Simulation summary

r2SCAN+rVV10 with HSE06 band edges run on P21/c Bi2O3(10-1) on Cmc21 SrBi2Ta2O9(100) finished: conduction band offset (Bi2O3 relative to SrBi2Ta2O9) = 0.43 eV
r2SCAN+rVV10 run on monoclinic C11H8AuCl2N (space group Cc, No. 9), Mössbauer signal from 197Au nuclei finished: Au quadrupole splitting = 2.31 mm/s, electric field gradient V_zz at Au = 21.1 ×10²¹ V/m², asymmetry parameter of the electric field gradient at Au = 0.44
r2SCAN with HSE06 band edges run on monoclinic YNbO4 (space group C2/m, No. 12), O vacancy, Wyckoff position 4i (0.13, 0, 0.97), at the chemical potential limit that most favours the defect (remark: further charges may be stable; By its imaginary polar vibration the perfect crystal would distort at 0 K, and these numbers are for the undistorted form) finished: defect formation energy at mid-gap = -0.29 eV
r2SCAN+U run on tetragonal MgCoFeO4 (space group P4122, No. 91) finished: electron band mass = 16.00 m_e